Simulation summary

* amorphous InGaZnO₄, In atom (bonded to 5 O and 1 H; to 5 O without the defect; 2.16 Å from the defect) at interstitial H (charge -1; as H on metal; nearest metals Zn at 1.7 Å, Zn at 1.8 Å, In at 2.2 Å, Zn at 2.5 Å and In at 3.2 Å): r²SCAN (remark: such values missed their lab check, which had only other elements; a learned potential made the glass; usually not the lowest form at this charge) ¹¹⁵In quadrupole coupling C_Q (eQV_zz/h) 226 MHz, EFG asymmetry parameter η 0.34